DFT results

formula	space group	theory	Pugh's ratio B/G	longitudinal wave speed cL [km s⁻¹]	transverse acoustic velocity [km s⁻¹]	Debye velocity [km s⁻¹]	ΘD [K]	glass limit of κ_lat [W m⁻¹ K⁻¹]
C14H12F12I2N2	No. 2	r2SCAN+rVV10	2.17	3.00	1.60	1.79	237	0.68